SnPtSSe3 (Cm) by r2SCAN+D3(BJ) -> formation energy -0.49 eV per atom